The reaction Ge-H* + AlMe3 → Ge-AlMe2* + CH4 (ligand exchange on a hydrogen-ended surface) on H-terminated Ge(100)-(2×1) with one H per dimer atom (1.28 nm² supercell) was studied in ωB97M-V//r2SCAN+rVV10 with a CCSD(T) cluster correction (remark: not checked against measurements), where its energy of adsorption before reaction, with negative values for bound states equals -0.63 eV, its net reaction energy including product desorption, from separated reactants to separated products equals -0.97 eV, its product-complex energy relative to the separated reactants (products adsorbed, not yet desorbed) equals -1.21 eV and its desorption energy of the volatile product equals 0.24 eV.

The etch step (*O)3SiF + CF2(g) → (*O)2SiF-CF2-*O (CF2 inserting into the Si-O back bond) on α-cristobalite SiO2(101) with 4.9 single silanols per nm² (1.63 nm² cell) was studied in rev-vdW-DF2//r2SCAN+rVV10 (remark: not checked against measurements), where its energy change on adsorption of the intact reactant (negative if bound) equals -0.40 eV and its energy of reaction (infinitely separated reactants to product) equals -0.74 eV.

The etch step H2O2(g) → H2O (near the surface, with no covalent bond to it) + O (on the site's own Si and its neighbour Ge), with the surface's Si-Ge (the named bond) parted (the first reaction of H2O2 near the Si-Ge dimer bond of (*Ge)(*GeH)(*Si)SiH) on Si0.5Ge0.5(100)-(2×1) with its dimer atoms each bearing one H (initial bond lengths at one Si site: Si–H 1.49 Å, Si–Si 2.36 Å, Si–Ge 2.40 and 2.45 Å, cell area 1.22 nm²) was studied in HSE06-D3(BJ)//r2SCAN+rVV10 (remark: not checked against measurements; one random arrangement of the alloy), where its energy of adsorption before the reaction step (negative if bound) equals -0.22 eV and its product energy with respect to the separated reactants equals -4.62 eV.

Within rev-vdW-DF2//r2SCAN+rVV10, the reaction CH3(g) + H* → CH4(g) (abstraction by a radical) at a surface Si atom on Si(110) with hydrogen termination (cell area 1.25 nm²) (remark: not checked against measurements) is found to have an energy change on reactant adsorption (adsorbed minus separated) of -0.12 eV, a reaction energy after byproduct desorption, relative to the separated reactants of -1.31 eV, a reaction energy ΔE from non-interacting reactants to adsorbed products, desorption not included of -1.42 eV and an energy of desorption of the volatile reaction product of 0.11 eV.